r²SCAN+rVV10 run on wurtzite GaN with 8.33% Ca and 8.33% Ti on the cation sublattice, (0001) film at +2% biaxial strain, one quasi-random Ga40Ca4Ti4N48 cell finished: mean Ga charge state from Bader partitioning, positive for electron loss = 1.65 e
r²SCAN on PBEsol geometries run on dicobalt silicide (space group Pnma), random vacancies on the Co sublattice, 6.2 per 100 lattice sites, or 9% of the Co sites, begun with parallel moments (remark: any ferromagnetism of this host is weak, and may not be real; this functional tends to overestimate metals' moments) finished: electronic density of states at the Fermi energy, N(EF) = 0.63 states/(eV atom)
r²SCAN+rVV10 run on a shorted capacitor of polar (Pca21) HfO2 (001) between N-ended HfN(111) electrodes, 8 cation planes thick, rock-salt HfN strained to fit the film, abrupt single-domain model, polarization counted from cubic fluorite, planes counted from the interface that the polarization points away from (remark: not checked against measurements; the electrode is strained by up to 5.8%; an electrode reconstructed) finished: average Bader charge of the cations in cation plane 1 = 2.59 e, average Bader charge of the cations in cation plane 2 = 2.65 e, average Bader charge of the cations in cation plane 3 = 2.65 e, average Bader charge of the cations in cation plane 4 = 2.66 e, average Bader charge of the cations in cation plane 5 = 2.66 e, average Bader charge of the cations in cation plane 6 = 2.66 e
r²SCAN run on SiO2 (space group P41212), α-cristobalite structure, in tension along [100], other stresses relaxed finished: separation of the silicon–oxygen neighbours most extended by the load at 30% applied tensile strain = 1.739 Å, separation of the silicon–oxygen neighbours most extended by the load at 32.5% applied tensile strain = 1.759 Å, separation of the silicon–oxygen neighbours most extended by the load at 35% applied tensile strain = 1.781 Å, separation of the silicon–oxygen neighbours most extended by the load at 36.7% applied tensile strain = 1.796 Å, separation of the silicon–oxygen neighbours most extended by the load at 37.1% applied tensile strain = 1.825 Å, separation of the silicon–oxygen neighbours most extended by the load at 37.5% applied tensile strain = 1.852 Å
HSE run on interstitial C near the interface of SiO2 on 4H-SiC(1-100), 1.2 Å into the amorphous SiO2 from interface 2, bonded to 1 C + 3 Si at charge +2, bonded to 4 Si at charge -2 (remark: one site in one model; its rebonding leaves an atom further out short of a bond; the defect moves or rebonds away from this site; its depth differs with its charge) finished: total spin magnetic moment (q = +2) = 0.00 Bohr magnetons, minimum bond length at the C atom (C–C bond), charge state +2 = 1.559 Å, Q(C) from IAO analysis, charge state +2 = -0.79 e
rev-vdW-DF2 run on transfer of one hydrogen atom from SiH2Cl2* to the surface, leaving SiHCl2*, on Cl-modified NiSi(111) (Ni/Si-terminated, 6.9 preadsorbed Cl/nm²), 1.16 nm² cell (remark: not checked against measurements; the layer rearranges into a higher form than its reference, and a lower one may exist) finished: ΔrE for separately adsorbed species = 0.20 eV
r²SCAN run on B solute diffusion along the fcc-Ir Σ7 (321)/[-111] symmetric tilt GB (remark: this method missed its lab check) finished: solute segregation energy from the preferred site in bulk iridium (negative for binding) = -1.63 eV
DFT-LDA run on SnS-type PbSe monolayer, relaxed from a polar start (remark: not checked against measurements; it has no polar well) finished: length of the armchair lattice vector = 4.284 Å, a_zigzag = 4.284 Å, height difference h between the uppermost and lowermost atomic planes = 2.80 Å, cation off-centering along the armchair direction = 0.000 Å
r²SCAN on r²SCAN+rVV10 geometries run on GeSe2 (amorphous), reaction Se-Se + HCl → Se-Cl + H-Se of one molecule with one Se-Se bond, at one 2.44 Å bond picked as typical, with the attacked Se bonded to 1 Ge and 1 Se, and the leaving Se to 1 Ge and 1 Se at an angle of 93° to the bond (remark: not checked against measurements; a learned potential made the glass) finished: initial-state energy (molecule next to the bond) referenced to the free gas and the bare glass = -0.23 eV
r²SCAN ΔSCF on r²SCAN+rVV10 geometries run on amorphous Al2O3 with 7.2 F per nm², surface F atom (bonded to 2 Al; level with the adsorbate-free surface's top heavy atom) beside reacted SiHCl3 (split into Cl2HSi (on O) and Cl (on Al)), coverage 0.90 per nm² (remark: its lab check passed, but had no case like this; one small patch, and a learned potential made the glass; the surface is metastable, as it has a lower form; other products may be lower) finished: F 1s core-level binding energy (CLBE, from the surface's pre-adsorption vacuum level, aligned to one measured peak) = 692.54 eV
RPBE run on hafnium disilicide (space group Cmcm), C49 structure, axes c < a < b, in tension along [001], other stresses relaxed (remark: not checked against measurements; in r2SCAN an instability sets in before the peak) finished: engineering tensile strain at peak stress = 22.5 %
HSE run on sinoite (disilicon dinitride oxide), F_O-F_O pair, in its lowest form at each charge (remark: the pair may not be bound; not checked against measurements) finished: lowest principal value of the defect elastic dipole, q = +2, Fermi energy at the valence-band maximum (expansion positive) = -8.8 eV, middle principal elastic dipole moment at charge +2, Fermi level at VBM (sign convention: positive expands the crystal) = -0.6 eV, highest principal component of the elastic dipole tensor, P_max (charge state +2, Fermi level at the valence band maximum, positive for expansion of the host) = 3.2 eV